Relaxed structures from a DFT study of W substituting for Al at the coincidence interface of RuAl(110) with N-terminated TiN(111)

They can include metastable forms and reference structures, such as a clean host or a free molecule. Learned potentials proposed many of the starting structures, and made any amorphous part.

A periodic cell (Al77N84Ru78Ti63W), relaxed in r2SCAN with the first 68 atoms held:
303
Lattice="-2.9827 8.4365 0 -17.8964 -4.2182 0 0.0428 -0.6317 20.9972" pbc="T T T"
Ti -6.276 -0.769 17.341
Ti -1.321 0.802 17.264
Ti -15.205 1.019 17.34
Ti -4.257 1.421 17.283
Ti -18.213 1.636 17.342
Ti -11.225 5.445 17.327
Ti -3.301 6.458 17.33
Ti -16.229 -4.036 17.393
Ti -11.24 -2.417 17.398
Ti -17.233 -1.185 17.447
Ti -9.238 -0.168 17.371
Ti -12.188 0.432 17.402
Ti -7.21 2.055 17.411
Ti -16.2 3.789 17.416
Ti -5.223 4.242 17.444
Ti -8.235 4.855 17.353
Ti -6.272 7.06 17.384
Ti -14.247 -1.791 17.511
Ti -10.185 2.658 17.452
Ti -13.209 3.204 17.458
Ti -2.273 3.633 17.485
N -17.883 -4.485 18.329
N -19.894 1.172 18.316
N -3.921 3.05 18.325
N -17.866 3.3 18.32
N -6.909 3.782 18.322
N -18.877 -1.853 18.401
N -2.942 0.342 18.428
N -14.887 2.618 18.404
N -9.933 4.431 18.433
N -4.916 5.973 18.383
N -15.898 -2.361 18.492
N -10.828 -0.698 18.526
N -16.986 0.495 18.493
N -5.899 0.877 18.505
N -8.864 1.602 18.53
N -11.845 2.06 18.506
N -12.892 4.904 18.521
N -12.853 -2.908 18.565
N -7.933 -1.406 18.616
N -13.88 -0.031 18.613
N -7.905 6.545 18.618
Ru -12.301 -0.96 19.931
Ru -15.267 -0.964 19.99
Ru -9.402 -0.799 20.03
Ru -6.415 -0.804 19.986
Al -1.974 1.276 20.005
Ru -18.279 -0.886 20.083
Ru -3.489 -0.833 20.1
Al -13.861 1.266 20.127
Ru -9.4 3.31 20.069
Ru -12.399 3.364 20.076
Al -10.833 5.459 20.068
Al -16.813 -3.007 20.161
Al -10.811 -3.02 20.215
Al -19.839 1.221 20.199
Al -16.813 1.253 20.227
Al -10.934 1.277 20.153
Al -7.927 1.266 20.227
Al -4.974 1.277 20.187
Ru -18.278 3.332 20.22
Ru -3.528 3.348 20.229
Ru -15.349 3.351 20.187
Ru -6.46 3.392 20.171
Al -7.901 5.463 20.235
Al -4.966 5.511 20.235
Ru -3.383 7.598 20.181
Al -13.825 -3.034 20.267
Ru -9.459 6.097 1.149
Ru -18.414 -2.356 1.166
Ru -15.417 -2.359 1.211
Ru -12.384 -2.334 1.224
Al -16.878 -0.253 1.244
Al -13.912 -0.258 1.246
Ru -15.366 1.835 1.179
Ru -12.413 1.834 1.157
Ru -9.448 1.833 1.207
Ru -18.374 1.865 1.205
Ru -6.46 1.865 1.218
Ru -3.458 1.894 1.18
Al -13.866 3.972 1.248
Al -10.919 3.964 1.206
Ru -12.384 6.113 1.18
Ru -6.479 6.095 1.246
Ru -3.481 6.081 1.21
Al -10.931 -0.244 1.267
Al -7.913 -0.239 1.276
Al -4.966 -0.229 1.27
Al -2.029 -0.239 1.258
Al -19.906 3.969 1.304
Al -16.865 3.972 1.315
Al -7.976 3.972 1.275
Al -4.991 3.986 1.346
Al -1.936 3.984 1.265
Al -16.919 -2.354 3.324
Al -13.923 -2.355 3.313
Al -10.898 -2.356 3.323
Ru -12.419 -0.252 3.347
Ru -18.384 -0.244 3.35
Ru -15.411 -0.244 3.336
Al -19.877 1.871 3.338
Al -16.885 1.87 3.326
Al -13.902 1.86 3.321
Al -10.936 1.861 3.329
Al -7.938 1.863 3.342
Al -4.947 1.873 3.338
Al -1.992 1.87 3.327
Ru -15.383 3.978 3.349
Ru -12.402 3.975 3.32
Ru -9.446 3.968 3.328
Al -10.901 6.083 3.304
Al -7.97 6.081 3.331
Al -4.965 6.082 3.343
Ru -9.423 -0.253 3.362
Ru -6.444 -0.239 3.35
Ru -3.479 -0.237 3.356
Ru -18.39 3.977 3.361
Ru -6.468 3.971 3.376
Ru -3.459 3.974 3.368
Ru -3.494 8.199 3.356
Ru -15.399 -2.353 5.427
Ru -12.406 -2.359 5.431
Ru -9.421 -2.366 5.441
Ru -18.41 -2.35 5.445
Al -13.925 -0.238 5.449
Al -10.923 -0.234 5.44
Ru -12.428 1.865 5.443
Ru -9.412 1.858 5.433
Al -13.9 3.951 5.441
Al -10.924 3.955 5.45
Ru -9.444 6.08 5.447
Ru -6.46 6.086 5.439
Al -16.904 -0.246 5.472
Al -7.909 -0.241 5.466
Al -4.971 -0.245 5.476
Al -2.007 -0.24 5.463
Ru -18.39 1.866 5.454
Ru -15.415 1.871 5.45
Ru -6.434 1.87 5.468
Ru -3.484 1.872 5.479
Al -19.883 3.982 5.457
Al -16.887 3.972 5.457
Al -7.952 3.975 5.461
Al -4.951 3.981 5.472
Al -1.989 3.979 5.478
Ru -3.474 6.088 5.455
Al -16.923 -2.352 7.477
W -10.905 -2.386 7.542
Al -13.902 -2.347 7.488
Al -10.885 1.842 7.459
Al -16.935 1.85 7.549
Al -13.963 1.863 7.533
Al -7.894 1.883 7.527
Al -10.896 6.067 7.534
Al -7.973 6.078 7.521
Al -4.956 6.086 7.536
Ru -9.41 -0.265 7.562
Ru -3.505 -0.274 7.616
Ru -0.521 -0.263 7.57
Ru -18.425 -0.221 7.619
Ru -15.411 -0.24 7.593
Ru -12.416 -0.243 7.573
Al -19.877 1.879 7.553
Al -4.965 1.874 7.593
Al -2.025 1.863 7.553
Ru -12.428 3.947 7.605
Ru -18.37 3.978 7.579
Ru -15.391 3.965 7.614
Ru -9.433 3.971 7.584
Ru -6.436 4.01 7.591
Ru -3.475 4.006 7.642
Ru -6.432 -0.255 7.651
Al -19.915 4.027 9.529
Ru -18.392 -2.36 9.608
Ru -12.502 -2.353 9.629
Ru -15.467 -2.337 9.576
Al -16.928 -0.257 9.57
Al -10.895 -0.28 9.587
Al -13.916 -0.2 9.601
Al -7.932 -0.249 9.58
Al -2.05 -0.207 9.58
Ru -9.375 1.81 9.623
Ru -12.321 1.866 9.558
Al -10.866 3.918 9.62
Al -7.915 3.942 9.569
Al -4.907 3.933 9.645
Al -16.939 4.008 9.638
Ru -9.374 -2.403 9.689
Al -5.011 -0.251 9.73
Ru -3.445 1.843 9.722
Ru -15.466 1.899 9.708
Ru -6.435 1.903 9.727
Al -1.985 3.942 9.672
Ru -18.474 1.956 9.804
Al -13.883 3.944 9.806
Ru -9.433 6.01 9.815
Ru -6.441 6.008 9.767
Ru -3.544 6.169 9.864
N -7.931 -1.33 11.195
N -0.006 -0.321 11.233
N -1.962 5.241 11.182
N -7.912 6.614 11.183
N -2.951 0.303 11.275
N -16.751 0.491 11.306
N -3.996 3.148 11.292
N -17.841 3.348 11.307
N -6.979 3.603 11.267
N -9.944 4.333 11.295
N -5.015 5.903 11.269
N -18.851 -1.628 11.391
N -10.923 -0.76 11.43
N -5.913 0.776 11.365
N -14.861 2.842 11.401
N -12.898 4.864 11.37
N -12.849 -2.981 11.485
N -15.873 -2.313 11.479
N -13.846 -0.188 11.485
N -8.931 1.42 11.477
N -11.924 2.16 11.473
Ti -13.568 1.575 12.307
Ti -2.632 2.002 12.339
Ti -5.655 2.547 12.345
Ti -19.49 2.78 12.292
Ti -14.526 -3.409 12.396
Ti -17.54 -2.802 12.382
Ti -9.571 -1.852 12.414
Ti -10.619 0.971 12.356
Ti -16.506 2.172 12.352
Ti -8.63 3.151 12.383
Ti -3.652 4.775 12.395
Ti -6.603 5.373 12.427
Ti -4.602 7.624 12.396
Ti -12.541 -1.254 12.471
Ti -15.527 -0.647 12.461
Ti -4.618 -0.237 12.469
Ti -18.533 -0.031 12.457
Ti -7.609 0.35 12.452
Ti -11.584 3.787 12.52
Ti -9.566 5.977 12.46
Ti -14.519 4.4 12.554
N -1.314 0.845 13.639
N -18.192 1.663 13.63
N -2.295 3.66 13.648
N -5.278 4.231 13.637
N -3.288 6.456 13.607
N -6.276 7.036 13.641
N -16.22 -4.014 13.669
N -14.208 -1.807 13.747
N -17.198 -1.176 13.693
N -6.275 -0.794 13.688
N -9.248 -0.188 13.722
N -12.221 0.428 13.744
N -15.201 1.046 13.699
N -4.285 1.444 13.656
N -7.26 2.025 13.683
N -10.235 2.626 13.716
N -13.207 3.222 13.749
N -16.201 3.836 13.74
N -8.25 4.836 13.652
N -11.227 5.465 13.696
N -11.216 -2.378 13.756
Ti -17.866 -4.544 14.818
Ti -2.968 0.264 14.841
Ti -15.881 -2.306 14.932
Ti -18.878 -1.71 14.868
Ti -7.903 -1.325 14.911
Ti -10.859 -0.723 14.933
Ti -13.873 -0.132 14.938
Ti -16.871 0.494 14.899
Ti -5.946 0.88 14.89
Ti -19.864 1.12 14.859
Ti -8.913 1.499 14.93
Ti -11.902 2.097 14.94
Ti -14.858 2.694 14.933
Ti -3.941 3.112 14.858
Ti -17.856 3.293 14.865
Ti -6.928 3.71 14.869
Ti -9.893 4.328 14.91
Ti -4.98 5.93 14.867
Ti -7.937 6.531 14.89
Ti -12.892 -2.906 14.984
Ti -12.872 4.944 14.959
N -1.642 -0.851 16.047
N -14.534 -3.434 16.129
N -17.536 -2.85 16.061
N -4.615 -0.258 16.104
N -18.538 -0.059 16.1
N -7.59 0.372 16.147
N -2.631 1.98 16.053
N -16.542 2.164 16.106
N -5.604 2.581 16.081
N -19.53 2.794 16.052
N -8.58 3.185 16.117
N -11.556 3.763 16.142
N -3.62 4.779 16.057
N -6.593 5.396 16.08
N -9.564 6.001 16.113
N -9.566 -1.829 16.157
N -12.555 -1.249 16.191
N -15.547 -0.675 16.166
N -10.563 0.976 16.161
N -13.546 1.545 16.151
N -14.528 4.361 16.159

A periodic cell (Al77N84Ru78Ti63W), relaxed in r2SCAN with the first 68 atoms held:
303
Lattice="-2.9827 8.4365 0 -17.8964 -4.2182 0 0.0428 -0.6317 20.9972" pbc="T T T"
Ti -6.276 -0.769 17.341
Ti -1.321 0.802 17.264
Ti -15.205 1.019 17.34
Ti -4.257 1.421 17.283
Ti -18.213 1.636 17.342
Ti -11.225 5.445 17.327
Ti -3.301 6.458 17.33
Ti -16.229 -4.036 17.393
Ti -11.24 -2.417 17.398
Ti -17.233 -1.185 17.447
Ti -9.238 -0.168 17.371
Ti -12.188 0.432 17.402
Ti -7.21 2.055 17.411
Ti -16.2 3.789 17.416
Ti -5.223 4.242 17.444
Ti -8.235 4.855 17.353
Ti -6.272 7.06 17.384
Ti -14.247 -1.791 17.511
Ti -10.185 2.658 17.452
Ti -13.209 3.204 17.458
Ti -2.273 3.633 17.485
N -17.883 -4.485 18.329
N -19.894 1.172 18.316
N -3.921 3.05 18.325
N -17.866 3.3 18.32
N -6.909 3.782 18.322
N -18.877 -1.853 18.401
N -2.942 0.342 18.428
N -14.887 2.618 18.404
N -9.933 4.431 18.433
N -4.916 5.973 18.383
N -15.898 -2.361 18.492
N -10.828 -0.698 18.526
N -16.986 0.495 18.493
N -5.899 0.877 18.505
N -8.864 1.602 18.53
N -11.845 2.06 18.506
N -12.892 4.904 18.521
N -12.853 -2.908 18.565
N -7.933 -1.406 18.616
N -13.88 -0.031 18.613
N -7.905 6.545 18.618
Ru -12.301 -0.96 19.931
Ru -15.267 -0.964 19.99
Ru -9.402 -0.799 20.03
Ru -6.415 -0.804 19.986
Al -1.974 1.276 20.005
Ru -18.279 -0.886 20.083
Ru -3.489 -0.833 20.1
Al -13.861 1.266 20.127
Ru -9.4 3.31 20.069
Ru -12.399 3.364 20.076
Al -10.833 5.459 20.068
Al -16.813 -3.007 20.161
Al -10.811 -3.02 20.215
Al -19.839 1.221 20.199
Al -16.813 1.253 20.227
Al -10.934 1.277 20.153
Al -7.927 1.266 20.227
Al -4.974 1.277 20.187
Ru -18.278 3.332 20.22
Ru -3.528 3.348 20.229
Ru -15.349 3.351 20.187
Ru -6.46 3.392 20.171
Al -7.901 5.463 20.235
Al -4.966 5.511 20.235
Ru -3.383 7.598 20.181
Al -13.825 -3.034 20.267
Ru -18.408 -2.356 1.158
Ru -15.411 -2.358 1.218
Ru -12.384 -2.334 1.227
Al -16.872 -0.253 1.244
Al -13.909 -0.258 1.244
Ru -15.364 1.835 1.18
Ru -12.413 1.835 1.157
Ru -9.453 1.836 1.201
Ru -18.371 1.866 1.205
Ru -6.459 1.865 1.214
Ru -3.457 1.895 1.175
Al -13.865 3.973 1.244
Al -10.92 3.969 1.206
Ru -12.386 6.113 1.184
Ru -9.462 6.101 1.154
Ru -6.479 6.096 1.247
Ru -3.478 6.081 1.211
Al -10.933 -0.244 1.261
Al -7.914 -0.238 1.276
Al -4.965 -0.23 1.278
Al -2.028 -0.241 1.262
Al -19.898 3.969 1.307
Al -16.864 3.973 1.317
Al -7.979 3.977 1.277
Al -1.934 3.985 1.267
Al -4.99 3.988 1.352
Al -16.915 -2.357 3.325
Al -13.899 -2.357 3.339
Al -10.901 -2.356 3.333
Ru -18.372 -0.241 3.348
Ru -15.401 -0.247 3.338
Ru -12.415 -0.246 3.342
Al -19.871 1.87 3.34
Al -16.88 1.868 3.324
Al -13.901 1.861 3.318
Al -10.934 1.862 3.326
Al -7.958 1.866 3.313
Al -4.947 1.874 3.33
Al -1.968 1.871 3.3
Ru -15.376 3.972 3.349
Ru -12.406 3.968 3.318
Ru -9.454 3.978 3.331
Al -10.916 6.087 3.327
Al -7.966 6.084 3.336
Al -4.966 6.083 3.348
Ru -9.433 -0.248 3.353
Ru -6.451 -0.231 3.357
Ru -3.473 -0.226 3.364
Ru -18.379 3.979 3.368
Ru -6.471 3.963 3.383
Ru -3.453 3.967 3.374
Ru -3.485 8.195 3.356
Ru -15.397 -2.355 5.429
Ru -12.395 -2.355 5.441
Ru -9.433 -2.361 5.44
Ru -18.408 -2.349 5.445
Ru -15.402 1.866 5.445
Ru -12.43 1.867 5.428
Ru -9.413 1.873 5.422
Al -4.968 -0.257 5.46
Al -1.991 -0.252 5.461
Al -16.898 -0.246 5.473
Al -13.909 -0.248 5.458
Al -10.92 -0.238 5.455
Al -7.933 -0.248 5.46
Ru -18.37 1.875 5.456
Ru -6.445 1.868 5.47
Ru -3.469 1.876 5.476
Al -19.88 3.981 5.459
Al -16.862 3.981 5.471
Al -13.898 3.971 5.468
Al -10.939 3.968 5.46
Al -7.959 3.992 5.456
Al -4.95 4 5.458
Al -1.967 3.99 5.473
Ru -9.448 6.091 5.457
Ru -6.459 6.089 5.461
Ru -3.459 6.082 5.463
Al -10.878 -2.357 7.54
Al -16.915 -2.348 7.48
Al -13.876 -2.342 7.493
Al -13.953 1.854 7.531
Al -10.895 1.856 7.451
Al -7.944 1.875 7.528
Al -10.943 6.049 7.527
Al -7.985 6.094 7.526
Al -4.937 6.078 7.535
Ru -9.402 -0.257 7.555
Ru -3.5 -0.265 7.627
Ru -0.52 -0.264 7.575
Ru -18.42 -0.206 7.621
Ru -15.41 -0.241 7.592
Ru -12.404 -0.238 7.586
Al -19.849 1.903 7.55
Al -16.904 1.88 7.552
W -4.967 1.875 7.561
Al -1.981 1.867 7.551
Ru -12.434 3.94 7.617
Ru -18.362 3.991 7.58
Ru -15.37 3.981 7.632
Ru -9.422 3.982 7.584
Ru -6.435 4.008 7.602
Ru -6.434 -0.249 7.657
Ru -3.464 4.002 7.651
Al -19.904 4.027 9.529
Ru -18.383 -2.365 9.615
Ru -12.455 -2.383 9.618
Ru -15.459 -2.337 9.578
Al -16.923 -0.259 9.569
Al -10.877 -0.299 9.561
Al -7.965 -0.251 9.58
Al -13.898 -0.228 9.596
Al -2.032 -0.206 9.599
Ru -9.387 1.824 9.636
Ru -12.314 1.862 9.566
Al -10.875 3.936 9.607
Al -16.921 4.004 9.64
Al -7.929 3.954 9.585
Ru -9.377 -2.396 9.699
Ru -15.459 1.878 9.712
Ru -6.444 1.905 9.72
Ru -3.43 1.853 9.708
Al -1.958 3.943 9.688
Al -4.902 3.961 9.688
Al -5.008 -0.257 9.767
Ru -18.468 1.961 9.803
Al -13.872 3.934 9.792
Ru -9.434 6.021 9.808
Ru -6.44 6.017 9.755
Ru -3.532 6.165 9.86
N -7.935 -1.342 11.184
N -0.016 -0.314 11.222
N -1.961 5.245 11.186
N -7.908 6.61 11.19
N -2.964 0.312 11.271
N -16.757 0.491 11.307
N -3.99 3.14 11.294
N -17.84 3.35 11.306
N -6.97 3.594 11.264
N -9.936 4.328 11.283
N -5.011 5.895 11.268
N -18.866 -1.627 11.394
N -10.928 -0.77 11.412
N -5.918 0.77 11.36
N -14.863 2.84 11.397
N -12.901 4.862 11.369
N -12.873 -2.968 11.468
N -15.877 -2.314 11.477
N -13.846 -0.185 11.48
N -8.922 1.411 11.477
N -11.921 2.154 11.472
Ti -10.616 0.962 12.348
Ti -13.57 1.573 12.309
Ti -19.493 2.783 12.289
Ti -14.527 -3.412 12.404
Ti -17.542 -2.798 12.383
Ti -9.572 -1.858 12.418
Ti -2.631 1.999 12.372
Ti -16.507 2.173 12.352
Ti -5.653 2.539 12.352
Ti -8.628 3.144 12.385
Ti -3.651 4.776 12.404
Ti -6.601 5.37 12.423
Ti -4.603 7.618 12.403
Ti -12.541 -1.253 12.467
Ti -15.526 -0.648 12.453
Ti -4.611 -0.243 12.48
Ti -18.532 -0.03 12.46
Ti -7.607 0.341 12.459
Ti -11.586 3.782 12.513
Ti -14.522 4.402 12.534
Ti -9.564 5.972 12.458
N -1.314 0.844 13.641
N -18.194 1.666 13.631
N -5.277 4.228 13.64
N -8.25 4.831 13.65
N -3.287 6.456 13.608
N -6.275 7.033 13.642
N -16.224 -4.013 13.669
N -11.218 -2.379 13.75
N -14.21 -1.806 13.744
N -17.199 -1.175 13.692
N -6.276 -0.799 13.69
N -9.251 -0.193 13.719
N -12.221 0.426 13.739
N -15.201 1.046 13.697
N -4.289 1.442 13.661
N -7.26 2.019 13.683
N -10.235 2.624 13.713
N -13.21 3.225 13.743
N -2.295 3.663 13.653
N -16.204 3.838 13.736
N -11.225 5.461 13.693
Ti -17.869 -4.54 14.814
Ti -2.969 0.262 14.844
Ti -15.882 -2.305 14.933
Ti -18.878 -1.71 14.871
Ti -7.904 -1.329 14.911
Ti -10.86 -0.724 14.929
Ti -13.875 -0.132 14.937
Ti -16.869 0.495 14.898
Ti -5.945 0.876 14.889
Ti -19.866 1.119 14.858
Ti -8.913 1.495 14.929
Ti -11.9 2.093 14.937
Ti -14.86 2.698 14.929
Ti -3.942 3.111 14.863
Ti -17.857 3.294 14.864
Ti -6.927 3.707 14.868
Ti -9.895 4.326 14.908
Ti -4.983 5.93 14.865
Ti -7.937 6.528 14.887
Ti -12.891 -2.905 14.98
Ti -12.873 4.941 14.955
N -1.643 -0.853 16.048
N -14.534 -3.433 16.128
N -17.536 -2.849 16.062
N -4.616 -0.26 16.105
N -18.537 -0.057 16.101
N -7.591 0.37 16.146
N -13.547 1.546 16.149
N -2.631 1.979 16.055
N -16.541 2.165 16.105
N -5.606 2.579 16.082
N -19.53 2.795 16.051
N -8.581 3.183 16.116
N -11.556 3.762 16.14
N -3.621 4.779 16.058
N -6.593 5.394 16.081
N -9.564 5.999 16.112
N -9.567 -1.831 16.156
N -12.555 -1.249 16.19
N -15.546 -0.675 16.167
N -10.564 0.976 16.16
N -14.529 4.361 16.157

A periodic cell (Al77N84Ru78Ti63W), relaxed in r2SCAN with the first 68 atoms held:
303
Lattice="-2.9827 8.4365 0 -17.8964 -4.2182 0 0.0428 -0.6317 20.9972" pbc="T T T"
Ti -6.276 -0.769 17.341
Ti -1.321 0.802 17.264
Ti -15.205 1.019 17.34
Ti -4.257 1.421 17.283
Ti -18.213 1.636 17.342
Ti -11.225 5.445 17.327
Ti -3.301 6.458 17.33
Ti -16.229 -4.036 17.393
Ti -11.24 -2.417 17.398
Ti -17.233 -1.185 17.447
Ti -9.238 -0.168 17.371
Ti -12.188 0.432 17.402
Ti -7.21 2.055 17.411
Ti -16.2 3.789 17.416
Ti -5.223 4.242 17.444
Ti -8.235 4.855 17.353
Ti -6.272 7.06 17.384
Ti -14.247 -1.791 17.511
Ti -10.185 2.658 17.452
Ti -13.209 3.204 17.458
Ti -2.273 3.633 17.485
N -17.883 -4.485 18.329
N -19.894 1.172 18.316
N -3.921 3.05 18.325
N -17.866 3.3 18.32
N -6.909 3.782 18.322
N -18.877 -1.853 18.401
N -2.942 0.342 18.428
N -14.887 2.618 18.404
N -9.933 4.431 18.433
N -4.916 5.973 18.383
N -15.898 -2.361 18.492
N -10.828 -0.698 18.526
N -16.986 0.495 18.493
N -5.899 0.877 18.505
N -8.864 1.602 18.53
N -11.845 2.06 18.506
N -12.892 4.904 18.521
N -12.853 -2.908 18.565
N -7.933 -1.406 18.616
N -13.88 -0.031 18.613
N -7.905 6.545 18.618
Ru -12.301 -0.96 19.931
Ru -15.267 -0.964 19.99
Ru -9.402 -0.799 20.03
Ru -6.415 -0.804 19.986
Al -1.974 1.276 20.005
Ru -18.279 -0.886 20.083
Ru -3.489 -0.833 20.1
Al -13.861 1.266 20.127
Ru -9.4 3.31 20.069
Ru -12.399 3.364 20.076
Al -10.833 5.459 20.068
Al -16.813 -3.007 20.161
Al -10.811 -3.02 20.215
Al -19.839 1.221 20.199
Al -16.813 1.253 20.227
Al -10.934 1.277 20.153
Al -7.927 1.266 20.227
Al -4.974 1.277 20.187
Ru -18.278 3.332 20.22
Ru -3.528 3.348 20.229
Ru -15.349 3.351 20.187
Ru -6.46 3.392 20.171
Al -7.901 5.463 20.235
Al -4.966 5.511 20.235
Ru -3.383 7.598 20.181
Al -13.825 -3.034 20.267
Ru -18.412 -2.36 1.166
Ru -15.412 -2.363 1.218
Ru -12.383 -2.339 1.228
Al -16.875 -0.257 1.244
Al -13.91 -0.263 1.244
Ru -15.365 1.83 1.179
Ru -12.413 1.829 1.155
Ru -9.448 1.83 1.207
Ru -18.373 1.861 1.204
Ru -6.46 1.86 1.218
Ru -3.457 1.89 1.179
Al -13.866 3.968 1.242
Al -10.921 3.962 1.202
Ru -12.386 6.109 1.184
Ru -9.462 6.093 1.153
Ru -6.479 6.091 1.245
Ru -3.481 6.077 1.209
Al -10.932 -0.248 1.263
Al -7.915 -0.243 1.277
Al -4.968 -0.234 1.27
Al -2.029 -0.242 1.257
Al -19.905 3.966 1.301
Al -16.864 3.969 1.313
Al -7.975 3.969 1.27
Al -4.99 3.981 1.344
Al -1.934 3.98 1.264
Al -16.916 -2.363 3.327
Al -13.903 -2.365 3.343
Al -10.899 -2.366 3.338
Ru -18.38 -0.253 3.349
Ru -15.404 -0.256 3.338
Ru -12.416 -0.256 3.343
Al -10.935 1.849 3.329
Al -19.877 1.862 3.334
Al -16.884 1.86 3.321
Al -13.903 1.851 3.32
Al -7.939 1.854 3.342
Al -4.947 1.863 3.337
Al -1.991 1.861 3.326
Ru -15.379 3.964 3.34
Ru -12.405 3.955 3.308
Ru -9.444 3.961 3.318
Al -10.918 6.072 3.323
Al -7.969 6.074 3.327
Al -4.964 6.074 3.342
Ru -9.429 -0.256 3.358
Ru -6.449 -0.25 3.351
Ru -3.479 -0.245 3.354
Ru -18.39 3.969 3.354
Ru -6.467 3.962 3.373
Ru -3.458 3.964 3.366
Ru -3.493 8.191 3.352
Ru -18.407 -2.362 5.447
Ru -15.405 -2.363 5.435
Ru -12.4 -2.371 5.45
Ru -9.421 -2.377 5.44
Ru -9.422 1.85 5.428
Ru -18.389 1.852 5.447
Ru -15.408 1.857 5.443
Ru -12.43 1.851 5.437
Al -19.885 3.968 5.448
Al -16.889 3.967 5.43
Al -13.897 3.957 5.441
Al -10.92 3.951 5.422
Ru -9.434 6.072 5.44
Ru -6.46 6.073 5.438
Al -16.901 -0.257 5.473
Al -13.911 -0.263 5.464
Al -10.927 -0.258 5.463
Al -7.921 -0.256 5.471
Al -4.966 -0.253 5.47
Al -2.005 -0.254 5.46
Ru -6.436 1.857 5.464
Ru -3.48 1.86 5.478
Al -7.951 3.961 5.451
Al -4.95 3.968 5.47
Al -1.987 3.965 5.477
Ru -3.472 6.073 5.452
Al -16.924 -2.372 7.486
Al -13.881 -2.362 7.501
Al -10.875 -2.369 7.529
Al -13.962 1.831 7.526
Al -10.908 1.834 7.467
Al -19.871 1.862 7.548
Al -16.926 1.852 7.528
Al -7.906 1.852 7.519
Al -10.906 6.059 7.516
Al -7.974 6.061 7.519
Al -4.957 6.065 7.533
Ru -15.42 -0.258 7.601
Ru -12.413 -0.255 7.626
Ru -9.407 -0.271 7.565
Ru -6.42 -0.271 7.639
Ru -3.5 -0.289 7.612
Ru -0.521 -0.285 7.564
Ru -18.425 -0.236 7.617
Al -2.019 1.847 7.555
Al -4.963 1.858 7.588
Ru -12.431 3.934 7.584
Ru -18.368 3.963 7.558
Ru -15.371 3.957 7.603
Ru -9.433 3.956 7.565
Ru -6.437 3.99 7.585
Ru -3.47 3.988 7.64
Al -19.909 3.999 9.517
Ru -12.447 -2.453 9.639
Ru -18.388 -2.401 9.617
Ru -15.455 -2.364 9.581
Al -16.947 -0.319 9.571
Al -10.871 -0.337 9.589
Al -7.924 -0.256 9.562
Al -13.918 -0.249 9.616
Al -2.054 -0.233 9.58
Ru -9.377 1.799 9.617
Ru -12.33 1.884 9.614
Al -10.84 3.911 9.6
Al -7.917 3.923 9.557
Al -4.907 3.914 9.637
Al -16.963 3.983 9.613
Ru -9.361 -2.432 9.659
Al -5.006 -0.267 9.724
Ru -3.443 1.826 9.72
Ru -15.536 1.862 9.693
Ru -6.436 1.883 9.72
W -13.877 3.882 9.744
Al -1.978 3.915 9.677
Ru -18.475 1.931 9.807
Ru -9.429 5.999 9.809
Ru -6.442 5.985 9.765
Ru -3.544 6.143 9.857
N -7.941 -1.334 11.174
N -0.008 -0.306 11.222
N -1.965 5.243 11.177
N -7.911 6.616 11.177
N -2.951 0.3 11.274
N -16.724 0.512 11.267
N -3.997 3.145 11.288
N -17.84 3.349 11.305
N -6.977 3.608 11.26
N -9.953 4.334 11.3
N -5.013 5.912 11.267
N -18.853 -1.616 11.384
N -10.92 -0.755 11.445
N -5.912 0.776 11.366
N -14.833 2.831 11.371
N -12.917 4.875 11.352
N -12.881 -2.937 11.513
N -15.88 -2.301 11.478
N -13.842 -0.171 11.493
N -8.932 1.43 11.477
N -11.888 2.122 11.521
Ti -13.552 1.572 12.343
Ti -2.636 2.004 12.335
Ti -5.657 2.551 12.344
Ti -19.495 2.788 12.285
Ti -14.546 -3.403 12.402
Ti -17.546 -2.794 12.384
Ti -9.574 -1.842 12.429
Ti -7.605 0.356 12.439
Ti -10.592 0.953 12.386
Ti -16.506 2.184 12.367
Ti -8.626 3.154 12.38
Ti -3.651 4.777 12.393
Ti -6.602 5.377 12.426
Ti -4.604 7.627 12.399
Ti -12.543 -1.242 12.48
Ti -15.528 -0.637 12.457
Ti -4.618 -0.236 12.466
Ti -18.545 -0.025 12.454
Ti -11.573 3.777 12.521
Ti -9.568 5.978 12.456
Ti -14.546 4.429 12.557
N -1.314 0.851 13.637
N -18.187 1.669 13.622
N -2.295 3.664 13.643
N -5.277 4.233 13.634
N -8.25 4.839 13.65
N -3.287 6.459 13.603
N -6.275 7.038 13.641
N -16.223 -4.009 13.666
N -17.198 -1.166 13.687
N -6.276 -0.793 13.685
N -9.244 -0.189 13.723
N -15.2 1.052 13.699
N -4.284 1.446 13.654
N -7.26 2.026 13.68
N -10.233 2.632 13.727
N -13.21 3.229 13.746
N -16.198 3.838 13.733
N -11.227 5.464 13.692
N -11.217 -2.376 13.758
N -14.215 -1.8 13.753
N -12.223 0.43 13.759
Ti -17.866 -4.541 14.816
Ti -2.967 0.266 14.839
Ti -15.886 -2.303 14.936
Ti -18.879 -1.705 14.866
Ti -7.904 -1.323 14.912
Ti -10.869 -0.729 14.941
Ti -13.878 -0.129 14.946
Ti -16.87 0.499 14.898
Ti -5.946 0.881 14.888
Ti -19.859 1.125 14.854
Ti -8.908 1.501 14.932
Ti -14.857 2.698 14.934
Ti -3.939 3.116 14.855
Ti -17.855 3.297 14.864
Ti -6.926 3.713 14.868
Ti -9.891 4.333 14.91
Ti -4.979 5.931 14.866
Ti -7.934 6.534 14.889
Ti -12.894 -2.907 14.983
Ti -11.901 2.101 14.95
Ti -12.869 4.941 14.957
N -1.642 -0.85 16.046
N -14.537 -3.431 16.13
N -17.538 -2.847 16.061
N -4.615 -0.256 16.103
N -18.538 -0.055 16.098
N -7.589 0.372 16.147
N -2.631 1.982 16.052
N -16.542 2.167 16.106
N -5.602 2.583 16.079
N -19.529 2.796 16.051
N -8.579 3.185 16.117
N -11.555 3.766 16.144
N -3.618 4.781 16.055
N -6.592 5.398 16.079
N -9.562 6.004 16.113
N -9.565 -1.83 16.158
N -12.557 -1.248 16.195
N -15.549 -0.674 16.169
N -10.562 0.977 16.163
N -13.545 1.547 16.153
N -14.528 4.362 16.159
